At the r2SCAN meta-GGA level, ordered AuIn<sub>0.5</sub>Ga<sub>0.5</sub>Te<sub>2</sub> [No. 82] (at 8 GPa) shows a volume of 28.2 Å³/atom.